Simulation summary

r2SCAN+rVV10 gives the etch step CF4(g) → CF3 (near the surface, with no covalent bond to it) + F (on 1 Ga) (CF4 breaking its C-F bond) on bare GaP(110) (1.25 nm² cell) (remark: its electronic state is in doubt) a ZPVE correction to ΔE$_{rxn}$ (product relative to separated reactants) of -0.07 eV.
r2SCAN+rVV10 gives the reaction Al-O + HCl → Al-Cl + H-O of one molecule with one Al-O bond in Al$_{2}$SiO$_{5}$ with an amorphous structure (for a single typical 1.75 Å bond, target Al 4-fold coordinated by O, leaving O attached to 1 Si and 2 Al at 116° and 150° to the bond) (remark: a learned potential made the glass; other bonds change too; the attacked bond doesn't fully break) a ZPE(products) − ZPE(free reactant molecule) − ZPE(empty glass) of 0.16 eV.
r2SCAN+rVV10 gives the etch step F(g) → F (on the site's own Ge), with none of the surface's bonds parted (the first reaction of F• near the Ge-Ge back bond of (*Ge)3GeCl) on Ge(111) surface with each topmost Ge atom bonded to one Cl atom (simulation box with 1.25 nm² in-plane area) (remark: a state is metallic, and so sensitive to the k-mesh) a ZPE correction to ΔE$_{rxn}$ (product relative to separated reactants) of 0.04 eV.
r2SCAN+rVV10 gives the reaction O-SiMe3* + Zr(NMe2)4 → O-Zr(NMe2)3* + SiMe3(NMe2) (inhibitor's displacement; following O-H* + SiMe3(NMe2) → O-SiMe3* + HNMe2; the grafted Si is bonded to one O of the surface) on α-cristobalite SiO2(101) with 4.9 single silanols per nm² (1.63 nm² cell) (remark: other bonds change too) a ZPE(separated products) − ZPE(separated reactants) of 0.02 eV.
r2SCAN+rVV10 gives the reaction In-O + HF → In-F + H-O of one molecule with one In-O bond in InGaZnO$_{4}$ with an amorphous structure (at one 2.2 Å bond chosen for a low-lying TS, where the attacked In has 5 O neighbors and the leaving O has 2 Zn and 2 In, at 103°, 104° and 105° to the bond) (remark: a learned potential made the glass; other bonds change too; the molecule falls apart with no barrier; includes a lasting rearrangement of the glass) a ZPE(products) − ZPE(free reactant molecule) − ZPE(empty glass) of 0.11 eV.
r2SCAN+rVV10 gives the reaction Cl* + H* → HCl(g) (recombinative desorption) at neighbouring atoms of two dimers in one row (Ge-Cl and Si-H) on otherwise H-terminated Ge(001)-(2×1) (slab model with a 2.56 nm² lateral cell) a ΔZPE of reaction (to separated products) of -0.07 eV.
r2SCAN+rVV10 gives the reaction WF5* → WF4* + F* (further dissociation; following WF6 → WF5* + F*; the grafted W is bonded to one O of the surface) on adsorbate-free (10-10) surface of wurtzite-type ZnO (slab model with a 1.34 nm² lateral cell) (remark: the initial surface has a lower form) a ZPE correction to the reaction energy of -0.03 eV.
r2SCAN+rVV10 predicts that the reaction Zr-O + NH3 → Zr-NH2 + H-O of one molecule with one Zr-O bond in Zr$_{2}$Al$_{2}$O$_{7}$ with an amorphous structure (for one 2.17 Å bond chosen for a low-energy transition state, attacked Zr bonded to 7 O, leaving O bonded to 1 Al and 2 Zr at 99° and 138° to that bond) (remark: a learned potential made the glass; other bonds change too; the attacked bond doesn't fully break) has a ZPE(products) − ZPE(free reactant molecule) − ZPE(empty glass) of 0.13 eV.
r2SCAN+rVV10 predicts that the etch step (*N)2(*NH)Si(SH) + HF(g) + H2O(g) → (*N)2SiF(SH) + *NH2 + H2O(g) (HF breaking the Si-N back bond (to *NH), with H2O as the proton's relay) on (0001) surface of β-Si$_{3}$N$_{4}$ terminated by NH$_{2}$ (6.0 nm⁻²) and NH (6.0 nm⁻²) (simulation box with 1.50 nm² in-plane area) (remark: the path runs on past a lower adduct) has a ΔE$_{ZPE}$ (separated reactants → separated products) of 0.13 eV.
r2SCAN+rVV10 predicts that the reaction B-N + HBr → B-Br + H-N of one molecule with one B-N bond in amorphous SiBCN with 8% H (modelled as Si28B24N54C8H10) (at one 1.44 Å bond picked as typical, with the attacked B bonded to 2 N and 1 C, and the leaving N to 1 H and 2 B at angles of 104° and 114° to the bond) (remark: the glass is a bond-switching model; this glass's gap and easiest reactions may be those of defects; the molecule splits at another bond first) has a ZPE(products) − ZPE(free reactant molecule) − ZPE(empty glass) of 0.15 eV.
r2SCAN+rVV10 gives the etch step (*C)3CH + H2O(g) + H2O(g) → (*C)3C(OH) + H2(g) + H2O(g) (H2O replacing H, with a second H2O as the proton's relay) on diamond(111), with one H on each top C atom (0.88 nm² cell) a ΔE$_{ZPE}$ (separated reactants → separated products) of -0.21 eV.
r2SCAN+rVV10 gives the reaction O-H* + Ga(NMe2)3 → O-Ga(NMe2)2* + HNMe2 (first ligand exchange) on hydroxylated rutile SnO2(110), with 4.7 terminal OH and 4.7 bridging OH per nm² (1.29 nm² cell) (remark: sensitive to the slab's thickness) a ZPE(separated products) − ZPE(separated reactants) of 0.00 eV.